{"compound": "La4Sn3PbO4", "space_group": "I4mm", "method": "DFT (r2SCAN)", "computed band-gap energy [eV]": 0.00}
{"compound": "Cu3 Sn1", "system": "film with its surfaces parallel to the (001) planes, thickness ≈ 10 Å, Ti substituted for the outermost Sn", "method": "DFT (r2SCAN)", "work function Φ [eV]": 3.71}
{"compound": "TiTaCr4", "space_group": "F-43m", "system": "Mn substituting for Ti, 1 in 4", "method": "TM", "substitution energy [eV]": 1.21}
{"compound": "Nb1 Rh1 Ru1 Sc1", "space_group": "F-43m", "system": "V(Ru)^0, relative to the pure elements, supercell of 32 atoms", "method": "DFT (LDA)", "remark": "doubtful: it includes the strain energy of another functional's geometry", "energy of formation [eV]": 1.71}
{"compound": "Mg1 Sn5(10-10) slab", "space_group": "P-62m", "system": "9.8 Å thick", "method": "rev-vdW-DF2", "work function Φ [eV]": 3.96}
{"compound": "Ba1 N1 P1 Ti1", "space_group": "P4/nmm", "method": "DFT-PBEsol", "atomic volume [Å3/atom]": 19.4}
{"compound": "Co8 Ge1", "space_group": "I4/mmm", "method": "DFT (r2SCAN)", "density of states within about 0.4 eV of the Fermi energy [states/eV per atom]": 0.766, "spin polarisation of the electronic states near the Fermi level [%]": -62.99, "largest atomic spin magnetic moment [μB]": 1.867}
{"compound": "Mo1 Nb2 Ru1", "space_group": "Fm-3m", "system": "W(Mo), site fraction 1/8", "method": "DFT (r2SCAN)", "substitution energy [eV]": 0.35}
{"compound": "Hg3 S4 Zn1", "space_group": "P-43m", "system": "Sb(Zn), site fraction 1/4", "method": "DFT (LDA)", "substitution energy [eV]": 2.77}
{"compound": "S10 Sn4 Zr1", "space_group": "C2/m", "system": "two-dimensional structure, 2 monolayers", "method": "DFT (LDA)", "VBM depth below vacuum [eV]": 6.68}
{"compound": "Ba3 Ga2 Pd2(100) slab", "space_group": "Immm", "system": "6.5 Å thick", "method": "DFT-PBEsol", "work function Φ [eV]": 2.76}
{"compound": "Hf1 N5 Ti2 Zr2(001) slab", "space_group": "Immm", "system": "15.6 Å thick", "method": "SCAN+rVV10", "remark": "doubtful: it includes the strain energy of another functional's geometry", "surface energy [J/m²]": 3.01}
{"compound": "Ga3 Rh1 Sn2 Y3", "system": "film with its surfaces parallel to the (10-10) planes, ca. 12 Å thick, in the ordered crystal's own setting, outermost Sn sites occupied by Pb", "method": "HSE12s", "work function Φ [eV]": 3.46}
{"compound": "Co1 Ga1 Ir1 Sc1", "space_group": "F-43m", "method": "DFT (r2SCAN)", "incompressibility [GPa]": 186}
{"compound": "Cu1 F6 Na1 Ti1", "space_group": "P312", "method": "PET-MAD-S 1.6 (machine-learned potential)", "formation energy from the elements [eV atom⁻¹]": -3.01}
{"compound": "Br3 I3 Mg2 Mn1", "space_group": "P1", "method": "DFT-PBEsol", "magnetic moment [μB/atom]": 0.56}
{"compound": "Fe1 Ni2(110) slab", "space_group": "I4/mmm", "system": "8.7 Å thick", "method": "DFT (LDA)", "magnetic moment [μB/atom]": 1.29}
{"compound": "Pb4SnS5", "space_group": "C2/m", "system": "neutral Cu interstitial, 30-atom cell, from the pure elements", "method": "r2SCAN+rVV10", "energy of formation [eV]": 1.63}
{"compound": "As1 Ba2", "space_group": "I4/mmm", "method": "DFT (LDA)", "density of states within about 0.4 eV of the Fermi energy [states/eV per atom]": 0.611}
{"compound": "famatinite (Cu3SbS4)", "system": "Se(Sb), site fraction 1/4", "method": "DFT (r2SCAN)", "substitution energy [eV]": 1.74}
{"compound": "Bi4 Rh1", "space_group": "C2/m", "method": "DFT-PBEsol", "density of states within about 0.4 eV of the Fermi energy [states/eV per atom]": 0.534}
{"compound": "Au2 Bi1 In2 Sn1", "space_group": "R3m", "system": "In(Au)^0 (next to 1 Bi, 6 In and 1 Sn), relative to the pure elements, supercell of 24 atoms", "method": "DFT-PBEsol", "energy of formation [eV]": 1.13}
{"compound": "Cu2Bi5O12", "space_group": "C2/m", "system": "neutral O vacancy (next to 1 Bi and 2 Cu), 38-atom cell", "method": "hybrid DFT (HSE06)", "density of states within about 0.4 eV of the Fermi energy [states/eV per atom]": 0.018, "cell spin magnetic moment [μB]": 4, "largest atomic spin magnetic moment [μB]": 1.078}
{"compound": "ZrTeHI", "space_group": "R3m", "system": "sheet, 1 layer", "method": "r2SCAN+D3(BJ)", "formation energy from the elements [eV atom⁻¹]": -0.99}
{"compound": "Re1 Se4 Zr1", "space_group": "C2/m", "system": "two-dimensional structure, 2 monolayers", "method": "hybrid DFT (HSE06)", "computed band-gap energy [eV]": 0.00}
{"compound": "Ti1 Zn3 Zr2", "system": "film with its surfaces parallel to the (101) planes, thickness ≈ 12 Å, indexed as {310} in the underlying cubic cell, Mg substituted for the outermost Zn", "method": "DFT (r2SCAN)", "remark": "doubtful: the cells may be in different spin or electronic states, so their differences needn't come from the stated change", "density of states within about 0.2 eV of the Fermi energy [states/eV per atom]": 0.494}
{"compound": "O6 Ra1 Sb2(11-20) slab", "space_group": "P-31m", "system": "8.0 Å thick", "method": "hybrid DFT (HSE06)", "VBM depth below vacuum [eV]": 7.97}
{"compound": "Ag2 Cu4 Ni1(100) slab", "space_group": "I4mm", "system": "4.1 Å thick", "method": "DFT (r2SCAN)", "remark": "doubtful", "density of states within about 0.2 eV of the Fermi energy [states/eV per atom]": 0.406, "spin polarisation of the electronic states near the Fermi level [%]": -14.77}
{"compound": "RbNaSe", "space_group": "P4/nmm", "method": "hybrid DFT (HSE06)", "unit cell dimension a [Å]": 4.878, "lattice constant c [Å]": 7.885, "volumetric mass density [g/cc]": 3.318, "average nearest-neighbor distance ⟨d_NN⟩ [Å]": 3.125, "shortest interatomic distance d_min [Å]": 2.941}
{"compound": "Al4 As5 Ga1(100) slab", "space_group": "I-4m2", "system": "6.0 Å thick", "method": "DFT-PBEsol", "surface energy [J/m²]": 0.84}
{"compound": "Ir5 V1(100) slab", "space_group": "Cmmm", "system": "7.6 Å thick", "method": "r2SCAN+SOC", "work function Φ [eV]": 5.25}
{"compound": "Al1 Ga3 In1 P5", "space_group": "P1", "system": "V(In)^0, relative to the pure elements, supercell of 40 atoms", "method": "DFT-PBEsol", "energy of formation [eV]": 3.76}